Computed values

PET-MAD-S 1.6 (machine-learned potential) gives MgZn4S4Se (R3m) a volume per atom of 20.8 Å³/atom.

DFT (PBEsol) gives pseudocubic cadmium indium selenide (-1.2% uniaxial strain along [100]) a c-axis length of 5.942 Å, a ρ of 5.532 g/cm3, an average nearest-neighbor distance of 2.611 Å, a shortest center-to-vertex distance in the Cd coordination polyhedron of 2.639 Å, a distance from cadmium to the furthest atom in its first coordination sphere of 2.639 Å and an average lateral strain of 0.486 %. In the lab, unstrained CdIn2Se4 (tetragonal pseudocubic, P-42m) shows a density of 5.54 g/cm³. In the lab, unstrained CdIn2Se4 (α, P-42m) shows a = 5.81, c = 5.81 Å (300 K).

HSE06@PBE predicts that In4Al4As7Sb (Pm) (+0.5% biaxial strain in the (001) plane) has a computed E_gap of 0.89 eV.

DFT (PBEsol) gives InGaAl2O6 (R32) (R32 order with 0% unlike pairs) a formation energy from the elements of -2.43 eV atom⁻¹.

DFT (PBEsol) gives Ge2SiN4 (Cc) (+2.4% shear strain between [100] and [010]) a computed E_gap of 2.33 eV.

DFT (PBEsol) gives RuCo2IrSi8 (Pmmm) a volume per atom of 13.7 Å³/atom.

MACE-MPA-0 (machine-learned potential) predicts that Sc2ZnSiO6 (P-6m2) has a lowest optical phonon frequency at Γ (imaginary shown as negative) of -103.6 cm^-1.

DFT (PBE) predicts that a sheet of WMoSe4 has an electron affinity χ of 3.75 eV.

r2SCAN meta-GGA predicts that Au3Cu3Sn2 (Amm2) has a unit cell dimension a of 4.312 Å, a b-axis lattice constant of 6.165 Å, a c-axis length of 10.26 Å, a ρ of 12.41 g/cm3, an average nearest-neighbor distance of 2.653 Å and a shortest center-to-vertex distance in the Sn coordination polyhedron of 2.728 Å.

MACE-MPA-0 (machine-learned potential) predicts that Mg2Zn2SeTe3 (Fmm2) has a volume per atom of 30.3 Å³/atom.

optB88-vdW gives InGaSeTe (P63mc) (remark: doubtful: it includes the strain energy of another functional's geometry) a formation energy from the elements of -0.39 eV atom⁻¹.

DFT (PBEsol) predicts that TiAlO3 (R3c) has a formation energy from the elements of -2.92 eV atom⁻¹.

DFT (PBEsol) predicts that a sheet of Sn3PbS2Se2 (+0.75% biaxial strain in its plane) (remark: doubtful) has an electron affinity χ of 3.42 eV.

HSE06@PBE gives LiAlW2O8 (P2) (-1.5% biaxial strain in the (100) plane) a computed E_gap of 4.88 eV.

GFN1-xTB (tight binding) predicts that Cu7Ga (P2/m) (remark: doubtful: it relaxed to a cell whose proportions differ from the given one's by over 8%; without LO-TO splitting) has a highest-frequency Γ mode without LO–TO splitting of 181 cm^-1.

SCAN predicts that GeSiC2 (P3m1) (remark: doubtful: it includes the strain energy of another functional's geometry) has a formation energy from the elements of 0.68 eV atom⁻¹.

DFT-LDA gives In3GaSe3S (P3m1) a C13 of 12.94 GPa, a C33 of 37.40 GPa, a C44 of 8.37 GPa and a ν (Hill average) of 0.277.

PBE+D3 gives ZnSnO3 (R32) (on the lattice of CdSnO3) an electron effective mass of 0.11 m_0.

SevenNet-l3i5 (machine-learned potential) predicts that Cs4F2ICl (P4/mnc) has a bulk modulus B of 11 GPa.

DFT (PBEsol) gives R-niobium pentoxide (C2/m) (+1% uniaxial strain along [010]) an E_strained − E_unstrained of 0.949 meV per atom and a uniaxial stress (tension positive) of 2.270 GPa.

DFT (PBEsol) gives a sheet of RuFeCSe (on the lattice of RuFeCTe) a computed E_gap of 0.00 eV.

PBE+D3(BJ) gives GeSi3O8 (Fmm2) (remark: doubtful: it includes the strain energy of another functional's geometry) a formation energy from the elements of -2.35 eV atom⁻¹.

HSE06 hybrid DFT gives ScGaAl2O6 (R3) a computed E_gap of 6.55 eV.

PBE+D3(BJ) gives Mo2SSe2Te (P-3m1) a computed lowest direct bandgap of 0.843 eV.